Computed values

## HfNi5 [F-43m], Pt substituting for Ni (6-fold site), 1 in 20
BLYP results
remark: doubtful
density of electronic states g(E) within roughly 0.4 eV on either side of the Fermi level: 1.080 states/eV per atom

## HfTi3Si8 [C2], Ge substituting for Si (next to 2 Hf, 6 Si and 4 Ti), 1 in 24
PBEsol results
density of electronic states g(E) within roughly 0.4 eV on either side of the Fermi level: 0.284 states/eV per atom

## tetragonal RuCoNi₂Si₈ [P4/mmm], neutral silicon self-interstitial, supercell size: 24 atoms
PBE results
density of electronic states g(E) within roughly 0.4 eV on either side of the Fermi level: 0.230 states/eV per atom

## GeSb2Te4 [R-3m], neutral Sb vacancy, 28-atom cell
PBE results
remark: doubtful: the average over energy may be far from the value at the Fermi level itself, and can even change the other way
density of electronic states g(E) within roughly 0.4 eV on either side of the Fermi level: 0.502 states/eV per atom

## monoclinic Ti₃CN₂ [C2/m]
r²SCAN results
density of electronic states g(E) within roughly 0.4 eV on either side of the Fermi level: 0.332 states/eV per atom

## TaNbCN [P3m1], P substituting for C, 25% P
LDA results
density of electronic states g(E) within roughly 0.4 eV on either side of the Fermi level: 0.390 states/eV per atom

## tetragonal Si₂GeC [P4̄m2]
LDA results
density of electronic states g(E) within roughly 0.4 eV on either side of the Fermi level: 0.179 states/eV per atom

## monoclinic Sn₃Si₅ [Cm]
SCAN results
density of electronic states g(E) within roughly 0.4 eV on either side of the Fermi level: 0.159 states/eV per atom

## cubic NiMg [Pm3̄m], gold dopant on a nickel site, substituted fraction x = 1/16
r²SCAN+rVV10 results
density of electronic states g(E) within roughly 0.4 eV on either side of the Fermi level: 0.468 states/eV per atom

## tetragonal Sn₂GeC [P4̄m2]
r²SCAN+rVV10 results
density of electronic states g(E) within roughly 0.4 eV on either side of the Fermi level: 0.167 states/eV per atom

## cubic Al₃Ag [Pm3̄m]
PBE results
density of electronic states g(E) within roughly 0.4 eV on either side of the Fermi level: 0.396 states/eV per atom

## trigonal NbSi₃C₄ [P3m1], neutral missing silicon atom (site 3 of 3), supercell size: 32 atoms
LDA results
density of electronic states g(E) within roughly 0.4 eV on either side of the Fermi level: 0.291 states/eV per atom